Simulation summary

PW6B95-D3(BJ)//ωB97X-D3(BJ) predicts that the gas-phase ligand exchange SnCl4 + Ga(CH3)3 → Sn(CH3)Cl3 + Ga(CH3)2Cl (remark: not checked against measurements) has a reaction enthalpy at 298 K of -84.1 kJ/mol. ωB97M-V//ωB97X-D3(BJ) predicts that the metathesis reaction GaF3 + SiCl(CH3)3 → GaClF2 + SiF(CH3)3 in the gas phase (remark: not checked against measurements) has a reaction enthalpy at 298 K of -74.2 kJ/mol, a Gibbs energy of reaction at 100 °C and 1 bar of -77.9 kJ/mol, a Gibbs energy of reaction at 200 °C and 1 bar of -78.9 kJ/mol, a Gibbs energy of reaction at 300 °C and 1 bar of -79.7 kJ/mol and a Gibbs energy of reaction at 400 °C and 1 bar of -80.6 kJ/mol. PW6B95-D3(BJ)//ωB97X-D3(BJ) gives the gas-phase reaction RuCp2 + Si(OCH3)(OSiH3)3 → Ru(CH3O)Cp + Si(OSiH3)3(cyclo[CHCHCHCHCH]) (second reactant: a molecular model of a methoxy group; surface modeled: silica) (remark: not checked against measurements) a reaction enthalpy at 298 K of 341.3 kJ/mol. ωB97M-V//ωB97X-D3(BJ) gives the gas-phase conversion of MoCl4 to Mo(PH2)Cl3 via protonolysis by PH3 with release of HCl (remark: this method missed its lab check on transition metals' reaction enthalpies) a reaction enthalpy at 298 K of 63.0 kJ/mol, a Gibbs energy of reaction at 100 °C and 1 bar of 57.6 kJ/mol, a Gibbs energy of reaction at 200 °C and 1 bar of 56.0 kJ/mol, a Gibbs energy of reaction at 300 °C and 1 bar of 54.2 kJ/mol and a Gibbs energy of reaction at 400 °C and 1 bar of 52.2 kJ/mol. PW6B95-D3(BJ)//ωB97X-D3(BJ) predicts that the gas-phase reaction of Co(acac)2 with HI to form Co(acac)I and enol acetylacetone (Hacac: acetylacetone (enol), acac: acetylacetonate) (remark: the same calculation in ωB97M-V missed its lab check on transition metals' reaction enthalpies) has a reaction enthalpy at 298 K of 17.3 kJ/mol. ωB97M-V//ωB97X-D3(BJ) predicts that the gas-phase protolysis Mo((CH3)3CN)2Cl2 + N2H4 → Mo((CH3)3CN)2(NH2NH)Cl + HCl (remark: this method missed its lab check on transition metals' reaction enthalpies) has a reaction enthalpy at 298 K of 37.7 kJ/mol, a Gibbs energy of reaction at 100 °C and 1 bar of 48.9 kJ/mol, a Gibbs energy of reaction at 200 °C and 1 bar of 51.6 kJ/mol, a Gibbs energy of reaction at 300 °C and 1 bar of 54.1 kJ/mol and a Gibbs energy of reaction at 400 °C and 1 bar of 56.4 kJ/mol. ωB97M-V//ωB97X-D3(BJ) predicts that the gas-phase conversion of IrH(PF3)4 to IrCl(PF3)4 via protonolysis by HCl with release of H2 (remark: this method missed its lab check on transition metals' reaction enthalpies) has a reaction enthalpy at 298 K of 24.2 kJ/mol, a Gibbs energy of reaction at 100 °C and 1 bar of 39.6 kJ/mol, a Gibbs energy of reaction at 200 °C and 1 bar of 43.7 kJ/mol, a Gibbs energy of reaction at 300 °C and 1 bar of 47.7 kJ/mol and a Gibbs energy of reaction at 400 °C and 1 bar of 51.6 kJ/mol. ωB97M-V//ωB97X-D3(BJ) predicts that the gas-phase abstraction Hf(CH3O)4 + CH3 → Hf(CH3O)3(HCHO) + CH4 (remark: this method missed its lab check on transition metals' reaction enthalpies) has a reaction enthalpy at 298 K of -46.5 kJ/mol, a Gibbs energy of reaction at 100 °C and 1 bar of -57.2 kJ/mol, a Gibbs energy of reaction at 200 °C and 1 bar of -60.2 kJ/mol, a Gibbs energy of reaction at 300 °C and 1 bar of -63.2 kJ/mol and a Gibbs energy of reaction at 400 °C and 1 bar of -66.2 kJ/mol.